We ran PBE+D3(BJ)+U on EuIn2As2 [P63/mmc] (remark: doubtful) and found that its D(E) averaged from about 0.2 eV below to about 0.2 eV above E_F is 0.008 states/eV per atom.
We ran r²SCAN on NbSSe [P-6m2] (uniaxial strain ∥ [0001]: +3%) (remark: doubtful) and found that its D(E) averaged from about 0.4 eV below to about 0.4 eV above E_F is 0.672 states/eV per atom.
We ran r²SCAN on ordered Cd0.5Zn0.5S [P3m1] and found that its volume is 22.3 Å³ per atom.
We ran r²SCAN on WC-type NbN (+1% biaxial strain in (0001), no Poisson relaxation) and found that its D(E) averaged from about 0.2 eV below to about 0.2 eV above E_F is 0.086 states/eV per atom, its E_strained − E_unstrained is 5.330 meV atom⁻¹ and its average of the two in-plane principal stresses (tension taken as positive) is 7.782 GPa.